CrB-type nickel monoboride, temperature: 1600 / PET-MAD corrected by r2SCAN, by classical dynamics / mean linear thermal expansion from 300 K to 1600 K in dynamics under a potential corrected by DFT: 14.5 10⁻⁶/K